Calculated properties

When CuI (F-43m) is measured, the electron affinity is 2.1 eV. The (110) surface of gamma-CuI (F-43m) (10.5 Å film) was studied in r2SCAN, where its electron affinity (EA) equals 2.8 eV.

The (100) surface plane of orthorhombic MoPd2 (Cmcm, No. 63) (12.3 Å thick film) was studied in vdW-DF3-opt1 (remark: doubtful: it includes the strain energy of another functional's geometry), where its γ_surf equals 2.6 J/m².

A Mn-on-Mg substitution (14-fold site) in tetragonal Mg4Au5Cu (P4/mmm, No. 123) (with 25% manganese) was studied in LDA+SOC, where its electronic density of states near the Fermi level (within about 0.4 eV) equals 0.368 states/eV per atom, its total magnetic moment per cell equals 4.043 Bohr magnetons, its maximum local spin moment equals 3.741 Bohr magnetons and its maximum absolute local orbital moment equals 0.021 Bohr magnetons.

monoclinic Ca4Ag4Bi3Sb (Pm, No. 6) was studied in PBEsol0, where its V/N equals 25 Å3/atom.

Within HSEsol, the (100) surface plane of tetragonal InAl4PSb4 (I-4, No. 82) (9.6 Å thick film) is found to have an electron affinity (EA) of 4.4 eV.

Within PBEsol, tetragonal Fe3Ni4Al (I4/mmm, No. 139) is found to have an electronic density of states near the Fermi level (within about 0.4 eV) of 0.834 states/eV per atom, an electron spin polarization in an energy window around EF of -43.76 % and a maximum local spin moment of 2.538 Bohr magnetons.

Within optB88-vdW, the neutral Sn vacancy in rhombohedral Mg4Au2Sn (R-3m, No. 166) (28 atoms per supercell) is found to have an electronic density of states near the Fermi level (within about 0.4 eV) of 0.341 states/eV per atom.

Experimentally, undoped Mg2SiO4 (forsterite, Pnma) has an optical gap of 7.5 eV (single crystal, onset of absorption, possibly excitonic, band gap may be higher, optical transmission). Within HSEsol, a Hf-on-Mg substitution (site 2 of 2) in trigonal Mg2SiO4 (P-3m1, No. 164) (substitution level 1/12) is found to have a theoretical widest gap in the density of states around EF of 5.592 eV and a theoretical energy separation between the highest filled and lowest empty states of 0.922 eV.

Within SG4, tetragonal Pd3PtAu2Zn2 (I4mm, No. 107) is found to have a theoretical band-gap energy of 0.0 eV.

VW4O12 (I4/mmm) was studied in PBEsol+DMFT, where its maximum long-time d-shell magnetic moment in the paramagnetic phase equals 2.813 Bohr magnetons and its maximum short-time (τ = 0) d-shell moment equals 2.925 Bohr magnetons.

The neutral Hf vacancy (next to 2 C and 4 N) in tetragonal Hf2Nb2CN3 (P4/mmm, No. 123) (32 atoms per supercell) was studied in v2-sregTM, where its electronic density of states near the Fermi level (within about 0.4 eV) equals 0.304 states/eV per atom.

The neutral Ga vacancy (5-fold site) in tetragonal Ca2CuGa3Al4 (P-4m2, No. 115) (30 atoms per supercell) was studied in r2SCAN, where its electronic density of states near the Fermi level (within about 0.4 eV) equals 0.307 states/eV per atom.

The (001) surface of NiSiO3 (C2/c) (9.7 Å film) was studied in PBEsol, where its maximum local spin moment equals 1.592 Bohr magnetons.

tetragonal NiAgCu2 (I4/mmm, No. 139) was studied in EAM (force field), where its Hill-averaged shear modulus GH equals 20.64 GPa, its isotropic Young's modulus in the Voigt–Reuss–Hill (VRH) scheme equals 58.39 GPa, its C11 equals 123.7 GPa, its C12 equals 102.7 GPa, its C13 equals 111.7 GPa and its C33 equals 124.8 GPa.

A neutral Sn-on-S antisite in rhombohedral CuSn2SeS3 (R-3m, No. 166) (28 atoms per supercell) was studied in r2SCAN (remark: doubtful: a label or description may not fit the structure that was computed), where its mean radial displacement of the defect's first coordination shell (positive outward) equals 0.430 angstrom.

A Cu-on-Ir substitution in orthorhombic Ti3Ir2Si3 (Cmcm, No. 63) (substitution level 1/12) was studied in PBEsol, where its electronic density of states near the Fermi level (within about 0.4 eV) equals 0.651 states/eV per atom.

The (101) surface plane of tetragonal Ta4W5 (I4/mmm, No. 139) (9.1 Å thick film) was studied in PBEsol, where its electronic density of states near the Fermi level (within about 0.2 eV) equals 0.821 states/eV per atom.

Within r2SCAN+D3(BJ)-ATM, a freestanding sheet of monoclinic BiSb2GaTe6 (Cm, No. 8) (layer number N = 1) is found to have an electron affinity (EA) of 4.4 eV.

Within PBEsol, a F-on-C substitution in Nb2GaC MAX phase (substitution level 1/8) is found to have an electronic density of states near the Fermi level (within about 0.4 eV) of 0.413 states/eV per atom.

A Pt-on-Ni substitution (site 2 of 3) in tetragonal Y2Ni4Ge3Si (P-4m2, No. 115) (substitution level 1/16) was studied in r2SCAN, where its a-axis lattice constant equals 4.016 angstrom, its cell parameter along the c axis equals 9.668 angstrom, its average distance from the dopant site to its 4 nearest neighbors equals 2.490 angstrom and its relative change in mean atomic volume equals 0.904 %.

Within PBEsol, MgSiPAs (I212121) is found to have a K0 of 69 GPa.

Within r2SCAN+rVV10+SOC, a Rb-on-Cs substitution (site 2 of 2) in monoclinic Cs2GeSe4 (C2/m, No. 12) (substitution level 1/12) (remark: doubtful: it includes the strain energy of another functional's geometry) is found to have a substitutional energy of 0.2 eV.

The (11-20) surface plane of rhombohedral SrPbSe2 (R-3m, No. 166) (8.7 Å thick film) was studied in r2SCAN, where its electron affinity (EA) equals 2.4 eV.

Within rev-vdW-DF2, monoclinic NiF5 (C2/c, No. 15) is found to have a formation energy per atom of -1.1 eV atom⁻¹.